With r2SCAN, we obtain for the (101) face of Ga$_2$RuSc$_3$ [P4/mmm] (top layer ScGa, then ScRu) a surface energy σ of 1.77 J/m².
With r2SCAN+rVV10, we obtain for the (110) face of Al2BiSb [I-42d] (terminated by Al2BiSb over Al2BiSb) a surface energy σ of 0.67 J/m².
With r2SCAN, we obtain for the (001) face of Nd$_2$Li$_2$Ge$_3$ [Cmcm] (top layer LiGe, then Nd$_2$Ge) a surface energy σ of 0.94 J/m².
Calculations on the (010) face of Ti$_4$ScN$_5$ [Immm] (top layer Ti4ScN5, then Ti4ScN5) with r2SCAN yield a surface energy σ of 1.45 J/m².
Calculations on the (111) surface of DySb [Fm-3m] (ending in half a plane of Dy over Sb) with r2SCAN+rVV10 yield a surface energy σ of 1.66 J/m².
Calculations on the (0001) face of shandite-type In$_2$Rh$_3$S$_2$ (top layer a half layer of In, then S) with r2SCAN yield a surface energy σ of 0.74 J/m².
With r2SCAN+U, we obtain for the (010) surface of Ba2CrO4 [P21/c] (ending in half a plane of Ba2O2 over Ba, pattern: 1 of 2 that end so) a surface energy σ of 0.71 J/m².
With r2SCAN, we obtain for the (10-10) surface of La3Al4Ge6 [P-3m1] (ending in half a plane of La over Al2Ge3) a surface energy σ of 0.94 J/m².
With r2SCAN+rVV10, we obtain for the (0001) face of Au$_3$CuTe$_2$ [R-3m] (top layer a half layer of Cu, then Te) a surface energy σ of 0.46 J/m².
With r2SCAN, we obtain for the (20-1) surface of Zr5N2 [C2/c] (ending in half a plane of N over 2 Zr) a surface energy σ of 2.19 J/m².
Calculations on the (201) surface of Sc3S4 [C2/m] (ending in S over Sc) with r2SCAN yield a surface energy σ of 0.59 J/m².
With r2SCAN, we obtain for the (101) face of NiMg$_3$Sc$_4$ [P4/mmm] (top layer a half layer of Mg, then Sc and Mg) a surface energy σ of 1.35 J/m².
Calculations on the (001) face of Pt$_2$PdCaO$_6$ [Cmmm] (top layer a half layer of Pt$_2$O$_2$, then CaPdO$_4$) with r2SCAN yield a surface energy σ of 1.93 J/m².
Calculations on the (100) face of MgCs$_3$H$_5$ [I4/mcm] (top layer Cs, then 2 H) with r2SCAN yield a surface energy σ of 0.19 J/m².
Calculations on the (110) face of Heusler InPt$_2$Sc (top layer InPt2Sc, then InPt2Sc) with r2SCAN yield a surface energy σ of 1.15 J/m².
Calculations on the (001) face of Mg$_2$Si (dimagnesium silicide) [Pnma] (top layer Mg, then Si) with r2SCAN yield a surface energy σ of 0.81 J/m².